First-principles data

Ni at the Σ13 (510)[001] symmetric tilt grain boundary in bcc Mo, interstitial, 1.32 solute atoms per nm² by LAK + Landauer transport (remark: the same calculation in r2SCAN missed its lab check on pure metals' clean boundaries; may not be converged) → excess specific resistance relative to the clean boundary 0.014 fΩ m², specific resistance (resistance × area) 0.639 fΩ m², mean electron reflection probability 43.2 %, Landauer G/A 0.6767 ×10¹⁵ S/m²
oxidation of the Si–H bond in the silicon cluster model Si(SiH3)(OH)2–H by aqueous H2SO5, 3 additional explicit water molecules, 1 M preassociated etchant, stepwise oxidation by r2SCAN-D4/SMD//B3LYP-D4 (remark: this method missed its lab check) → ΔG‡ at 25 °C (maximum rise in G from the reactants or any prior minimum) 49.8 kJ/mol, per-bond log10 TST rate (rate in s⁻¹) for 1 M preassociated etchant at T = 25 °C 4.1